{"formula": "beta-titanium", "xc": "WC", "remark": "doubtful: the cell is unstable against strain in DFT", "elastic constant C11 [GPa]": 101.5, "elastic constant C12 [GPa]": 122.3, "elastic constant C44 [GPa]": 38.46}
{"formula": "fcc tungsten", "xc": "DFT-LDA", "remark": "doubtful: the cell is unstable against strain in DFT", "elastic constant C11 [GPa]": 94.46, "elastic constant C12 [GPa]": 429.2, "elastic constant C44 [GPa]": -118.0}
{"formula": "TiVSi", "sg": "R3m", "xc": "PET-OMat-S (machine-learned potential)", "elastic constant C11 [GPa]": 128.8, "elastic constant C12 [GPa]": 140.1, "elastic constant C13 [GPa]": 103.9, "elastic constant C33 [GPa]": 187.9, "elastic constant C44 [GPa]": 9.56}
{"formula": "VGa2", "sg": "P6422, no. 181", "xc": "DFT (PBEsol)", "remark": "doubtful: the cell is unstable against strain in DFT", "elastic constant C11 [GPa]": 198.1, "elastic constant C12 [GPa]": 80.55, "elastic constant C13 [GPa]": 78.70, "elastic constant C33 [GPa]": 302.2, "elastic constant C44 [GPa]": -55.77}
{"formula": "CoPd", "sg": "Pm-3m, no. 221", "case": "lattice fixed to that of CoFe", "xc": "MACE-MPA-0 (machine-learned potential)", "elastic constant C11 [GPa]": 281.4, "elastic constant C12 [GPa]": 341.4, "elastic constant C44 [GPa]": 204.5}
{"formula": "ZnPbSSe", "sg": "P3m1, no. 156", "xc": "PET-OMAD-S (machine-learned potential)", "elastic constant C11 [GPa]": 58.34, "elastic constant C12 [GPa]": 28.33, "elastic constant C13 [GPa]": 28.10, "elastic constant C33 [GPa]": 66.97, "elastic constant C44 [GPa]": -22.09}
{"formula": "ordered Hf0.5Ti0.5NF", "sg": "P-4m2, no. 115", "xc": "DFT (PBEsol)", "remark": "doubtful: the cell is unstable against strain in DFT", "elastic constant C11 [GPa]": 302.0, "elastic constant C12 [GPa]": 262.0, "elastic constant C13 [GPa]": 78.62, "elastic constant C33 [GPa]": 410.6, "elastic constant C44 [GPa]": -187.7}
{"formula": "BaHfN2", "sg": "R3m, no. 160", "xc": "MACE-MPA-0 (machine-learned potential)", "elastic constant C11 [GPa]": 138.3, "elastic constant C12 [GPa]": 72.09, "elastic constant C13 [GPa]": 35.51, "elastic constant C33 [GPa]": 128.1, "elastic constant C44 [GPa]": -5.49}
{"formula": "bcc palladium", "xc": "DFT (PBEsol)", "remark": "doubtful: the cell is unstable against strain in DFT", "elastic constant C11 [GPa]": 173.9, "elastic constant C12 [GPa]": 210.8, "elastic constant C44 [GPa]": 117.1}
{"formula": "BaAl2ZrO6", "sg": "P4/mmm", "xc": "rigid-ion Morse (force field)", "elastic constant C11 [GPa]": 230.0, "elastic constant C12 [GPa]": 232.1, "elastic constant C13 [GPa]": 137.8, "elastic constant C33 [GPa]": 315.4, "elastic constant C44 [GPa]": 106.5}
{"formula": "TaWAl6", "sg": "P-6m2, no. 187", "xc": "PET-OMat-S (machine-learned potential)", "elastic constant C11 [GPa]": -15.60, "elastic constant C12 [GPa]": 423.9, "elastic constant C13 [GPa]": 79.10, "elastic constant C33 [GPa]": 219.7, "elastic constant C44 [GPa]": 36.25}
{"formula": "AuGaS2", "sg": "R-3m, no. 166", "xc": "PET-OMat-S (machine-learned potential)", "elastic constant C11 [GPa]": 80.64, "elastic constant C12 [GPa]": 36.01, "elastic constant C13 [GPa]": 44.92, "elastic constant C33 [GPa]": 275.7, "elastic constant C44 [GPa]": -3.19, "highest zone-centre vibration of the computed cell [cm⁻¹]": 415.0}